Calculated properties

1. elemental silver (Ag) in Im3̄m: MACE-MPA-0 (machine-learned potential) elastic constant C11 76.20 GPa, elastic constant C12 81.25 GPa, elastic constant C44 56.65 GPa